DFT results

At the HSE06-D3(BJ) level, the band of the bend of OH bonded to Hf and Si (one mode per cell) at the reacting site after the step O-HfCl3* + H2O2 → O-HfCl2(OOH)* + HCl (earlier: HfCl4 binds at O-H and loses Cl as HCl) on α-cristobalite SiO2(101) with 4.9 single silanols per nm² (1.6 nm² cell) (remark: not checked against measurements; the product may have lower forms) shows a per-cell infrared absorption intensity for light polarized normal to the surface of 120 km/mol.